Calculated properties

At the DFT (PBEsol) level, A15 V3Pd (Pm-3n) shows a density of states within about 0.2 eV of the Fermi energy of 1.609 states/eV per atom.

At the PET-OMat-S (machine-learned potential) level, Ge5C3 (P-43m) (remark: without LO-TO splitting) shows a highest phonon wavenumber at q = 0 (without LO–TO splitting) of 596 1/cm.